{"formula": "La₃ScBr₃", "sg": "Pm-3m, No. 221", "xc": "PET-OMat-S (machine-learned potential)", "volume per atom [Å³ per atom]": 34}
{"formula": "ordered Sc₀.₂₅In₀.₅Al₀.₂₅N", "sg": "P3m1, No. 156", "xc": "PET-MAD-S 1.6 (machine-learned potential)", "volume per atom [Å³ per atom]": 14}